Relaxed structures from a DFT study of As on Si's site near the interface of pseudomorphic Si0.75Ge0.25 on Si(001)

They can include metastable forms and reference structures, such as a clean host or a free molecule. Learned potentials proposed many of the starting structures, and made any amorphous part.

A periodic cell (AsGe30Si209, charge -1), relaxed in r2SCAN:
240
Lattice="12.174 0 0 0 12.174 0 0 0 32.9198" pbc="T T T"
Si 7.916 0.6 0.688
Si 11.564 1.856 0.694
Si 3.039 3.033 0.712
Si 6.681 4.287 0.691
Ge 10.344 5.476 0.716
Si 1.83 6.686 0.711
Si 5.47 7.927 0.708
Ge 9.122 9.136 0.715
Ge 0.629 10.309 0.692
Si 4.27 11.566 0.717
Ge 0.014 0.027 2.088
Si 3.66 1.216 2.08
Ge 7.311 2.444 2.083
Si 10.969 3.634 2.107
Si 2.407 4.851 2.062
Si 6.106 6.109 2.055
Si 9.75 7.311 2.121
Si 1.23 8.48 2.11
Si 4.857 9.739 2.089
Si 8.473 10.979 2.089
Ge 4.25 5.498 3.437
Si 7.911 6.711 3.437
Si 1.865 0.611 3.466
Si 5.471 1.798 3.46
Si 9.164 3.031 3.476
Si 0.604 4.276 3.459
Si 11.581 7.896 3.477
Si 3.04 9.137 3.467
Si 6.673 10.354 3.461
Ge 10.308 11.57 3.496
Si 6.09 0.004 4.838
Si 3.611 7.319 4.84
Si 7.297 8.517 4.79
Si 10.974 9.711 4.827
Si 2.467 10.975 4.824
Si 9.723 1.244 4.891
Ge 1.212 2.435 4.866
Ge 4.871 3.626 4.874
Ge 8.532 4.879 4.852
Si 0.003 6.077 4.855
Si 7.891 0.639 6.221
Si 1.823 6.683 6.222
Ge 5.481 7.884 6.203
Ge 9.137 9.08 6.201
Ge 0.621 10.369 6.222
Si 4.263 11.616 6.199
Si 11.538 1.826 6.268
Si 3.033 3.049 6.28
Si 6.708 4.253 6.261
Si 10.382 5.466 6.251
Si 0.002 0.029 7.641
Si 3.659 1.225 7.615
Si 7.307 2.439 7.616
Si 10.96 3.65 7.634
Si 2.429 4.877 7.618
Si 6.081 6.052 7.622
Si 9.722 7.249 7.618
Si 1.208 8.498 7.578
Ge 4.883 9.785 7.595
Ge 8.54 10.975 7.612
Si 1.838 0.631 8.985
Si 5.481 1.851 8.973
Si 9.13 3.03 8.991
Si 0.616 4.266 8.995
Si 4.262 5.445 8.981
Si 7.904 6.649 8.972
Ge 11.557 7.916 8.999
Ge 3.004 9.149 8.991
Si 6.71 10.354 8.997
Si 10.377 11.575 9.02
Si 8.493 4.845 10.348
Ge 6.12 0.027 10.373
Si 9.734 1.212 10.362
Si 1.251 2.455 10.356
Si 4.87 3.644 10.371
Si 0.023 6.071 10.378
Ge 3.657 7.271 10.397
Ge 7.316 8.501 10.375
Si 10.949 9.761 10.406
Si 2.376 10.986 10.371
Ge 11.593 1.796 11.742
Si 6.695 4.239 11.74
Ge 10.321 5.509 11.734
Si 7.956 0.626 11.781
Si 3.056 3.044 11.752
Si 1.806 6.691 11.779
Si 5.487 7.887 11.786
Si 9.135 9.162 11.777
Si 0.604 10.345 11.763
Ge 4.221 11.579 11.756
Si 3.607 1.234 13.145
Si 7.335 2.45 13.123
Si 2.392 4.849 13.107
Si 6.152 6.072 13.109
Si 9.691 7.337 13.134
Si 1.228 8.527 13.12
Ge 10.961 3.658 13.17
Ge 4.882 9.718 13.181
Si 8.53 10.972 13.15
Si 0.009 12.134 13.159
Si 1.827 0.565 14.514
Ge 5.482 1.825 14.507
Si 9.099 3.074 14.539
Si 0.643 4.253 14.539
As 4.264 5.48 14.525
Si 7.912 6.707 14.54
Ge 11.547 7.945 14.511
Si 3.013 9.112 14.535
Si 6.734 10.365 14.547
Si 10.353 11.556 14.517
Ge 9.718 1.22 15.909
Ge 1.226 2.404 15.919
Si 8.519 4.888 15.909
Ge 0.011 6.074 15.931
Si 7.313 8.532 15.904
Si 10.942 9.772 15.923
Si 2.43 10.937 15.906
Si 6.085 12.156 15.927
Si 4.893 3.631 15.962
Si 3.63 7.346 15.956
Si 7.881 0.598 17.304
Si 11.553 1.827 17.318
Si 3.058 3.055 17.307
Si 6.713 4.287 17.289
Si 10.323 5.469 17.303
Si 1.843 6.695 17.323
Si 5.496 7.921 17.275
Si 9.129 9.133 17.281
Si 0.603 10.357 17.277
Si 4.251 11.557 17.27
Si 3.662 1.212 18.643
Si 7.296 2.439 18.647
Si 9.736 7.309 18.648
Si 1.218 8.537 18.649
Si 4.862 9.739 18.639
Si 10.947 3.654 18.663
Si 2.44 4.869 18.671
Si 6.087 6.099 18.651
Si 8.512 10.95 18.653
Si 12.172 12.171 18.656
Si 1.827 0.616 20.008
Si 5.478 1.828 20.012
Si 9.122 3.042 20.018
Si 0.603 4.265 20.019
Si 4.267 5.484 20.02
Si 7.914 6.703 20.014
Si 11.565 7.916 20.009
Si 3.043 9.136 20.01
Si 6.69 10.342 20.011
Si 10.343 11.561 20.012
Si 6.087 -0.001 21.37
Si 9.735 1.213 21.372
Si 1.215 2.437 21.373
Si 4.87 3.653 21.376
Si 8.518 4.872 21.372
Si 12.172 6.093 21.374
Si 3.65 7.311 21.375
Si 7.3 8.522 21.378
Si 10.952 9.738 21.372
Si 2.437 10.963 21.371
Si 7.911 0.606 22.732
Si 11.563 1.827 22.73
Si 3.041 3.049 22.733
Si 6.695 4.262 22.735
Si 10.345 5.481 22.731
Si 1.824 6.701 22.733
Si 5.476 7.915 22.737
Si 9.128 9.132 22.734
Si 0.608 10.352 22.727
Si 4.261 11.57 22.732
Si 12.172 0.002 24.092
Si 3.65 1.221 24.092
Si 7.304 2.433 24.093
Si 10.954 3.654 24.092
Si 2.432 4.873 24.092
Si 6.085 6.088 24.094
Si 9.736 7.305 24.094
Si 1.215 8.527 24.092
Si 4.868 9.743 24.092
Si 8.519 10.957 24.096
Si 1.824 0.613 25.452
Si 5.477 1.827 25.452
Si 9.13 3.043 25.453
Si 0.606 4.265 25.453
Si 4.259 5.48 25.452
Si 7.912 6.696 25.454
Si 11.563 7.916 25.453
Si 3.042 9.136 25.451
Si 6.693 10.349 25.455
Si 10.347 11.568 25.455
Si 6.083 0.001 26.814
Si 9.739 1.219 26.816
Si 1.217 2.439 26.813
Si 4.868 3.652 26.811
Si 8.518 4.867 26.813
Si 12.171 6.089 26.814
Si 3.65 7.307 26.809
Si 7.304 8.522 26.813
Si 10.955 9.741 26.813
Si 2.434 10.961 26.812
Si 7.91 0.61 28.172
Si 11.567 1.831 28.175
Si 3.045 3.047 28.172
Si 6.692 4.259 28.174
Si 10.344 5.476 28.171
Si 1.826 6.7 28.171
Si 5.478 7.912 28.168
Si 9.129 9.134 28.173
Si 0.61 10.351 28.171
Si 4.258 11.569 28.175
Si 0.004 0.003 29.532
Si 3.651 1.222 29.537
Si 7.298 2.433 29.536
Si 10.956 3.655 29.541
Si 2.436 4.875 29.531
Si 6.078 6.085 29.531
Si 9.733 7.302 29.529
Si 1.22 8.526 29.532
Si 4.871 9.737 29.526
Si 8.52 10.961 29.535
Si 1.828 0.611 30.897
Si 5.474 1.829 30.904
Si 9.124 3.042 30.895
Si 0.616 4.266 30.894
Si 4.256 5.481 30.901
Si 7.902 6.698 30.887
Si 11.563 7.909 30.881
Si 3.052 9.127 30.892
Si 6.691 10.351 30.891
Si 10.351 11.575 30.889
Si 8.495 4.867 32.24
Si 0.019 6.098 32.247
Si 7.276 8.516 32.244
Si 10.953 9.736 32.222
Si 2.473 10.961 32.243
Si 9.742 1.219 32.261
Si 1.22 2.439 32.257
Si 4.857 3.654 32.265
Si 3.649 7.305 32.268
Si 6.086 12.172 32.26

A periodic cell (AsGe30Si209, net moment 1 μB), relaxed in r2SCAN:
240
Lattice="12.174 0 0 0 12.174 0 0 0 32.9198" pbc="T T T"
Si 7.915 0.599 0.689
Si 11.563 1.855 0.694
Si 3.038 3.033 0.712
Si 6.681 4.287 0.691
Ge 10.344 5.476 0.716
Si 1.829 6.685 0.71
Si 5.47 7.926 0.708
Ge 9.122 9.135 0.715
Ge 0.629 10.309 0.692
Si 4.27 11.565 0.716
Ge 0.013 0.026 2.088
Si 3.659 1.216 2.081
Ge 7.31 2.444 2.083
Si 10.968 3.633 2.107
Si 2.407 4.851 2.062
Si 6.106 6.109 2.056
Si 9.751 7.31 2.12
Si 1.23 8.48 2.109
Si 4.857 9.739 2.088
Si 8.473 10.979 2.088
Ge 4.25 5.497 3.438
Si 7.911 6.71 3.437
Si 1.864 0.61 3.467
Si 5.471 1.798 3.46
Si 9.163 3.029 3.477
Si 0.603 4.275 3.459
Si 11.581 7.895 3.476
Si 3.04 9.136 3.466
Si 6.672 10.353 3.461
Ge 10.308 11.569 3.496
Si 6.09 0.003 4.839
Si 3.612 7.318 4.839
Si 7.297 8.516 4.79
Si 10.974 9.711 4.828
Si 2.466 10.974 4.824
Si 9.722 1.243 4.892
Ge 1.21 2.434 4.867
Ge 4.87 3.626 4.874
Ge 8.532 4.878 4.852
Si 0.004 6.077 4.855
Si 7.89 0.639 6.222
Si 10.382 5.465 6.25
Si 1.823 6.683 6.222
Ge 5.48 7.883 6.202
Ge 9.137 9.08 6.201
Ge 0.62 10.368 6.222
Si 4.262 11.615 6.199
Si 11.537 1.825 6.268
Si 3.032 3.048 6.28
Si 6.708 4.252 6.26
Si 0.001 0.028 7.641
Si 3.657 1.224 7.615
Si 7.306 2.438 7.616
Si 10.959 3.65 7.635
Si 2.429 4.876 7.618
Si 6.082 6.052 7.62
Si 9.723 7.248 7.617
Si 1.208 8.498 7.578
Ge 4.883 9.785 7.595
Ge 8.54 10.974 7.612
Si 1.837 0.63 8.986
Si 5.48 1.85 8.973
Si 9.128 3.029 8.993
Si 0.615 4.265 8.996
Si 4.262 5.444 8.98
Si 7.904 6.649 8.971
Ge 11.556 7.916 8.999
Ge 3.004 9.149 8.991
Si 6.71 10.353 8.997
Si 10.376 11.575 9.02
Si 8.492 4.846 10.349
Ge 6.12 0.026 10.373
Si 9.734 1.212 10.363
Si 1.25 2.454 10.356
Si 4.869 3.644 10.37
Si 0.023 6.072 10.378
Ge 3.657 7.27 10.395
Ge 7.318 8.501 10.373
Si 10.95 9.761 10.406
Si 2.376 10.985 10.37
Ge 11.592 1.795 11.742
Si 6.692 4.239 11.741
Ge 10.321 5.509 11.734
Si 7.954 0.626 11.781
Si 3.056 3.042 11.75
Si 1.807 6.691 11.779
Si 5.487 7.888 11.783
Si 9.135 9.162 11.776
Si 0.604 10.345 11.763
Ge 4.221 11.579 11.754
Si 3.608 1.233 13.145
Si 7.335 2.451 13.124
Si 2.393 4.848 13.108
Si 6.149 6.077 13.113
Si 9.693 7.337 13.133
Si 1.227 8.527 13.121
Ge 10.96 3.658 13.168
Ge 4.882 9.72 13.18
Si 8.531 10.972 13.15
Si 0.008 12.134 13.16
Si 1.827 0.566 14.514
Ge 5.482 1.824 14.507
Si 9.101 3.073 14.539
Si 0.64 4.253 14.539
As 4.263 5.48 14.525
Si 7.913 6.707 14.541
Ge 11.546 7.946 14.511
Si 3.014 9.113 14.534
Si 6.733 10.366 14.547
Si 10.353 11.557 14.517
Ge 9.719 1.22 15.91
Ge 1.226 2.405 15.919
Si 8.52 4.887 15.908
Ge 0.01 6.075 15.93
Si 7.315 8.534 15.904
Si 10.943 9.773 15.924
Si 2.43 10.939 15.907
Si 6.085 12.156 15.927
Si 4.892 3.631 15.96
Si 3.635 7.346 15.951
Si 7.881 0.598 17.304
Si 11.553 1.827 17.318
Si 3.058 3.055 17.307
Si 6.712 4.287 17.288
Si 10.324 5.469 17.302
Si 1.844 6.694 17.32
Si 5.498 7.921 17.275
Si 9.13 9.133 17.282
Si 0.603 10.358 17.277
Si 4.251 11.557 17.27
Si 3.663 1.212 18.644
Si 7.296 2.439 18.647
Si 9.737 7.31 18.647
Si 1.22 8.537 18.648
Si 4.863 9.74 18.64
Si 10.948 3.654 18.663
Si 2.442 4.87 18.672
Si 6.087 6.099 18.652
Si 8.513 10.951 18.654
Si 12.172 12.172 18.656
Si 1.827 0.616 20.008
Si 5.478 1.829 20.014
Si 9.122 3.043 20.017
Si 0.604 4.265 20.018
Si 4.268 5.485 20.021
Si 7.915 6.704 20.014
Si 11.566 7.915 20.007
Si 3.044 9.137 20.011
Si 6.69 10.343 20.011
Si 10.343 11.562 20.012
Si 6.087 0 21.371
Si 9.735 1.215 21.372
Si 1.216 2.437 21.373
Si 4.87 3.654 21.377
Si 8.518 4.873 21.372
Si -0.001 6.093 21.374
Si 3.651 7.312 21.376
Si 7.3 8.524 21.377
Si 10.954 9.739 21.371
Si 2.437 10.964 21.371
Si 7.911 0.606 22.733
Si 11.562 1.828 22.73
Si 3.041 3.049 22.733
Si 6.696 4.262 22.736
Si 10.346 5.481 22.73
Si 1.825 6.701 22.734
Si 5.476 7.916 22.737
Si 9.129 9.132 22.734
Si 0.608 10.352 22.728
Si 4.261 11.571 22.733
Si 12.172 0.003 24.091
Si 3.65 1.222 24.092
Si 7.304 2.434 24.093
Si 10.955 3.655 24.091
Si 2.432 4.874 24.093
Si 6.085 6.088 24.095
Si 9.737 7.305 24.093
Si 1.215 8.528 24.092
Si 4.868 9.744 24.093
Si 8.521 10.957 24.096
Si 1.824 0.614 25.452
Si 5.477 1.828 25.452
Si 9.13 3.043 25.453
Si 0.606 4.265 25.453
Si 4.259 5.48 25.453
Si 7.913 6.696 25.454
Si 11.563 7.916 25.453
Si 3.042 9.136 25.452
Si 6.694 10.349 25.455
Si 10.347 11.569 25.455
Si 6.084 0.001 26.813
Si 9.739 1.22 26.817
Si 1.216 2.439 26.813
Si 4.868 3.653 26.811
Si 8.518 4.867 26.813
Si 12.171 6.09 26.814
Si 3.65 7.308 26.809
Si 7.305 8.522 26.812
Si 10.956 9.742 26.814
Si 2.434 10.962 26.812
Si 7.909 0.61 28.173
Si 11.566 1.831 28.176
Si 3.044 3.047 28.173
Si 6.692 4.259 28.174
Si 10.344 5.476 28.172
Si 1.826 6.7 28.171
Si 5.478 7.912 28.168
Si 9.129 9.134 28.174
Si 0.61 10.351 28.171
Si 4.258 11.569 28.175
Si 0.004 0.003 29.532
Si 3.651 1.222 29.537
Si 7.298 2.433 29.536
Si 10.956 3.655 29.541
Si 2.436 4.875 29.531
Si 6.078 6.085 29.531
Si 9.733 7.302 29.529
Si 1.22 8.526 29.532
Si 4.871 9.737 29.526
Si 8.52 10.961 29.535
Si 1.827 0.611 30.897
Si 5.474 1.828 30.904
Si 9.124 3.041 30.895
Si 0.615 4.266 30.894
Si 4.256 5.481 30.901
Si 7.902 6.698 30.886
Si 11.563 7.909 30.881
Si 3.053 9.127 30.892
Si 6.691 10.351 30.891
Si 10.351 11.574 30.889
Si 8.495 4.867 32.24
Si 0.019 6.098 32.248
Si 7.275 8.516 32.244
Si 10.953 9.736 32.223
Si 2.472 10.961 32.243
Si 9.742 1.219 32.261
Si 1.219 2.438 32.257
Si 4.857 3.654 32.266
Si 3.649 7.305 32.268
Si 6.086 12.172 32.261

A periodic cell (AsGe30Si209, charge +1), relaxed in r2SCAN:
240
Lattice="12.174 0 0 0 12.174 0 0 0 32.9198" pbc="T T T"
Si 7.915 0.6 0.689
Si 11.563 1.855 0.694
Si 3.037 3.034 0.712
Si 6.68 4.288 0.691
Ge 10.343 5.477 0.716
Si 1.829 6.686 0.71
Si 5.469 7.927 0.708
Ge 9.121 9.136 0.715
Ge 0.628 10.311 0.692
Si 4.269 11.566 0.716
Ge 0.013 0.027 2.088
Si 3.659 1.217 2.081
Ge 7.31 2.445 2.083
Si 10.968 3.635 2.106
Si 2.406 4.852 2.062
Si 6.106 6.11 2.056
Si 9.751 7.311 2.119
Si 1.23 8.482 2.108
Si 4.857 9.74 2.088
Si 8.473 10.98 2.088
Ge 4.249 5.498 3.437
Si 7.911 6.712 3.437
Si 1.862 0.612 3.467
Si 5.469 1.799 3.461
Si 9.162 3.03 3.477
Si 0.602 4.277 3.459
Si 11.58 7.897 3.476
Si 3.04 9.137 3.465
Si 6.671 10.354 3.461
Ge 10.307 11.57 3.496
Si 6.088 0.005 4.839
Si 3.612 7.32 4.839
Si 7.297 8.518 4.79
Si 10.973 9.713 4.828
Si 2.466 10.975 4.824
Si 9.72 1.245 4.893
Ge 1.208 2.436 4.867
Ge 4.869 3.628 4.873
Ge 8.532 4.88 4.851
Si 0.004 6.079 4.855
Si 7.888 0.64 6.222
Si 10.381 5.466 6.249
Si 1.822 6.685 6.222
Ge 5.48 7.885 6.201
Ge 9.136 9.082 6.202
Ge 0.62 10.371 6.222
Si 4.261 11.616 6.199
Si 11.534 1.827 6.269
Si 3.03 3.05 6.279
Si 6.707 4.253 6.258
Si -0.001 0.03 7.641
Si 3.655 1.226 7.615
Si 7.304 2.441 7.617
Si 10.956 3.653 7.636
Si 2.428 4.878 7.618
Si 6.081 6.055 7.619
Si 9.724 7.25 7.617
Si 1.208 8.501 7.579
Ge 4.883 9.786 7.594
Ge 8.539 10.975 7.612
Si 1.835 0.631 8.987
Si 5.478 1.851 8.974
Si 9.124 3.031 8.995
Si 0.614 4.267 8.996
Si 4.261 5.446 8.979
Si 7.904 6.65 8.97
Ge 11.556 7.918 8.999
Ge 3.005 9.15 8.991
Si 6.709 10.355 8.997
Si 10.375 11.576 9.02
Ge 6.119 0.027 10.372
Si 9.732 1.213 10.364
Si 1.248 2.455 10.356
Si 4.867 3.646 10.369
Si 8.489 4.849 10.35
Si 0.023 6.074 10.379
Ge 3.658 7.271 10.392
Ge 7.319 8.503 10.372
Si 10.951 9.762 10.406
Si 2.376 10.987 10.37
Ge 11.59 1.794 11.742
Si 3.055 3.041 11.749
Si 6.688 4.24 11.743
Ge 10.321 5.509 11.733
Si 7.953 0.626 11.781
Si 1.809 6.692 11.78
Si 5.485 7.891 11.78
Si 9.136 9.163 11.775
Si 0.604 10.346 11.763
Ge 4.222 11.58 11.752
Si 3.609 1.233 13.146
Si 7.335 2.452 13.125
Si 2.395 4.848 13.112
Si 6.144 6.082 13.118
Si 9.695 7.338 13.132
Si 1.225 8.528 13.123
Ge 10.959 3.658 13.166
Ge 4.883 9.723 13.18
Si 8.531 10.973 13.151
Si 0.008 12.134 13.16
Si 1.826 0.565 14.515
Ge 5.483 1.821 14.507
Si 9.103 3.071 14.539
Si 0.636 4.251 14.54
As 4.263 5.477 14.527
Si 7.914 6.708 14.542
Ge 11.545 7.947 14.511
Si 3.014 9.115 14.533
Si 6.732 10.366 14.547
Si 10.353 11.556 14.517
Ge 9.721 1.219 15.911
Ge 1.225 2.404 15.919
Si 8.521 4.886 15.907
Ge 0.009 6.076 15.928
Si 3.64 7.344 15.944
Si 7.316 8.536 15.904
Si 10.943 9.773 15.924
Si 2.43 10.939 15.908
Si 6.086 12.155 15.928
Si 4.89 3.628 15.957
Si 7.883 0.597 17.304
Si 11.553 1.826 17.318
Si 3.056 3.052 17.308
Si 6.712 4.287 17.288
Si 10.325 5.467 17.302
Si 1.847 6.69 17.317
Si 5.501 7.919 17.275
Si 9.132 9.133 17.283
Si 0.603 10.357 17.277
Si 4.252 11.555 17.271
Si 3.665 1.21 18.646
Si 7.295 2.437 18.647
Si 9.739 7.308 18.647
Si 1.223 8.536 18.647
Si 4.863 9.739 18.642
Si 10.948 3.652 18.663
Si 2.444 4.868 18.673
Si 6.087 6.098 18.654
Si 8.514 10.95 18.654
Si 12.173 12.171 18.657
Si 1.828 0.613 20.007
Si 5.479 1.827 20.015
Si 9.121 3.042 20.015
Si 0.604 4.263 20.017
Si 4.269 5.482 20.024
Si 7.916 6.702 20.013
Si 11.569 7.912 20.005
Si 3.045 9.135 20.012
Si 6.691 10.341 20.011
Si 10.344 11.56 20.012
Si 9.734 1.213 21.372
Si 1.217 2.435 21.372
Si 4.871 3.651 21.378
Si 8.518 4.871 21.372
Si 0.001 6.091 21.373
Si 3.652 7.31 21.376
Si 7.301 8.522 21.377
Si 10.957 9.736 21.37
Si 2.438 10.963 21.371
Si 6.088 12.171 21.371
Si 7.912 0.604 22.734
Si 11.562 1.826 22.729
Si 3.041 3.047 22.733
Si 6.697 4.261 22.737
Si 10.347 5.479 22.73
Si 1.825 6.699 22.734
Si 5.477 7.914 22.737
Si 9.131 9.129 22.733
Si 0.609 10.351 22.729
Si 4.262 11.569 22.733
Si 12.172 0.002 24.091
Si 3.651 1.22 24.093
Si 7.305 2.432 24.093
Si 10.956 3.653 24.091
Si 2.433 4.872 24.094
Si 6.086 6.087 24.096
Si 9.739 7.303 24.093
Si 1.216 8.526 24.093
Si 4.87 9.742 24.094
Si 8.523 10.955 24.095
Si 1.824 0.612 25.451
Si 5.477 1.826 25.452
Si 9.13 3.042 25.452
Si 0.607 4.264 25.453
Si 4.259 5.479 25.453
Si 7.914 6.694 25.454
Si 11.564 7.915 25.453
Si 3.043 9.135 25.452
Si 6.695 10.347 25.454
Si 10.348 11.567 25.455
Si 6.085 0 26.813
Si 9.739 1.219 26.817
Si 1.217 2.439 26.814
Si 4.869 3.652 26.812
Si 8.519 4.866 26.813
Si 12.172 6.089 26.814
Si 3.651 7.307 26.809
Si 7.306 8.521 26.813
Si 10.956 9.741 26.814
Si 2.434 10.961 26.812
Si 7.909 0.61 28.173
Si 11.567 1.831 28.176
Si 3.044 3.046 28.173
Si 6.692 4.258 28.174
Si 10.344 5.476 28.172
Si 1.826 6.7 28.171
Si 5.478 7.911 28.168
Si 9.13 9.133 28.174
Si 0.61 10.35 28.171
Si 4.258 11.568 28.174
Si 0.004 0.003 29.532
Si 3.652 1.222 29.537
Si 7.298 2.433 29.537
Si 10.956 3.655 29.541
Si 2.436 4.874 29.531
Si 6.079 6.085 29.531
Si 9.733 7.302 29.529
Si 1.22 8.526 29.532
Si 4.872 9.736 29.526
Si 8.52 10.96 29.535
Si 1.827 0.611 30.897
Si 5.474 1.828 30.904
Si 9.124 3.041 30.895
Si 0.615 4.266 30.894
Si 4.256 5.481 30.9
Si 7.902 6.698 30.886
Si 11.563 7.909 30.881
Si 3.053 9.127 30.891
Si 6.691 10.351 30.891
Si 10.351 11.574 30.889
Si 8.495 4.868 32.241
Si 0.018 6.099 32.248
Si 7.275 8.517 32.244
Si 10.953 9.737 32.224
Si 2.472 10.962 32.243
Si 9.742 1.22 32.261
Si 1.219 2.439 32.257
Si 4.857 3.655 32.266
Si 3.649 7.306 32.268
Si 6.086 12.172 32.261
